Simulation summary

PBEsol ΔSCF on r2SCAN+rVV10 geometries gives a surface Zr atom (bonded to 6 O and H; 1.4 Å below the adsorbate-free surface's top heavy atom) beside intact adsorbed SiH2(NHtBu)2 on bare, unpassivated (-111) surface of the monoclinic polymorph of ZrO2 (coverage 0.75 per nm²) (remark: its lab check passed, but had no case like this; less sure for a transition metal in a compound) a Zr 3d5/2 chemical shift referenced to the substrate's own Zr 3d5/2 line of -0.03 eV.